compound; symmetry; system; method; remark; result
reaction SiH2I2* → SiH2I* + I* on Si-terminated MnP-type RhSi(011) (axes b < a < c) precovered with 4.4 PF3 per nm²; -; 1.58 nm² of surface per periodic cell; optB88-vdW//rev-vdW-DF2; "the same calculation in rev-vdW-DF2 missed its lab check on clean surfaces' barriers; it binds differently on the clean surface"; difference in gas-referenced transition-state energy between the covered and clean surfaces (covered − clean) 1.07 eV
gaseous Zn(NHtBu); -; name: (tert-butylamido)zinc; G0W0@ωB97X-D3(BJ)//ωB97X-D3(BJ); not checked against measurements; "electron binding energy of occupied level 19, numbered downward from the highest with degenerate levels taken together 22.2 eV; electron binding energy of occupied level 20, numbered downward from the highest with degenerate levels taken together 23.6 eV; electron binding energy of occupied level 21, numbered downward from the highest with degenerate levels taken together 26.8 eV"
interfacial diffusion of B at the Cu(111)/β-Si₃N₄(0001) coincidence interface; -; domain-matched at 9:1 surface unit cells, 0° twist, Si₃N₄ carrying strains of -0.3% and -0.3%; RPBE; "the same calculation in r2SCAN missed its lab check; an idealized interface"; segregation energy from the energetically most favorable site in bulk copper (negative if exothermic) -0.89 eV
Al(C2H5)2Cl adsorbed on Al-terminated D023-ZrAl3(110); -; -; r2SCAN+rVV10//rev-vdW-DF2; "the same calculation in rev-vdW-DF2 missed its lab check; some starts fell apart, so it may be short-lived"; "adsorption energy (negative values indicate binding) -1.77 eV; formation energy ΔEf with respect to solid aluminum and gaseous CH₄, HCl and H₂ 0.25 eV"
the reactant complex of the gas-phase insertion Ta(CH3)3Cl2 + SiHCl → Ta(SiHCl2)(CH3)3Cl; -; singlet; ωB97M-V//ωB97X-D3(BJ); not checked against measurements; enthalpy at 298 K with respect to the infinitely separated reactants -73.0 kJ mol⁻¹
(101̄0) surface of AlN with one NH₂ group bound to each outermost aluminum atom and one hydrogen atom to each outermost nitrogen atom; -; "Zr atom (in C9H17N2Zr; bonded to 2 N and 5 C, and to 2 N of the surface) of the adsorbed product of the step N-H* + ZrCp(NMe2)3 → N-Zr(C5H5)(NMe2)2* + HNMe2, adsorption density 1.08 nm⁻²"; HSE06 ΔSCF on r2SCAN+rVV10 geometries; "not checked against measurements; the product may have lower forms; less sure for a transition metal in a compound"; ΔEB Zr 3d5/2 relative to ZrCp(NMe2)3 in the gas phase, Zr with 3 N and 5 C neighbours -1.07 eV
InGaZnO₄; No. 10; substitutional nitrogen impurity at the oxygen site next to a substitutional tungsten impurity at the indium site, Ga and Zn ordered in rows, charge +1, spin 1/2, on the In site with 6 O at a mean 2.19 Å and the O site with 1 Ga and 3 In at a mean 2.15 Å, about Cs symmetry, nucleus: Ga with 4 O at 1.88 to 2.08 Å and 1 N at 2.04 Å, 3.48 Å from the atom with the most spin; hybrid DFT (HSE06); "sensitive to the k-mesh; rough, as it's sensitive to the k-mesh; the isotropic part lacks core polarization"; "⁶⁹Ga principal hyperfine coupling constant (smallest in magnitude) 1.57 MHz; intermediate-magnitude principal value of the ⁶⁹Ga hyperfine tensor 3.28 MHz; largest-magnitude principal value of the ⁶⁹Ga hyperfine tensor 3.56 MHz"
Ge; -; substitutional aluminum impurity next to a substitutional gallium impurity, M_tot = 1 μ_B at q = -1, M_tot = 0 μ_B at q = -2; hybrid DFT (HSE06); the pair isn't bound at some charges; "(2−/1−) CTL above the VBM 0.26 eV; (2−/1−) CTL below the CBM 0.53 eV"